MoO(OH)(ads) → MoO(ads) + OH(ads) on Mo(321) was studied in rev-vdW-DF2, where its r(Mo···O) of the scissile bond in the transition structure equals 2.82 Å, its transition-state imaginary-mode wavenumber with immobile slab atoms, sign dropped equals 159 cm^-1, its total net Bader charge of the adsorbed species in the TS geometry equals -1.37 e and its ZPE correction to the forward barrier equals -0.04 eV.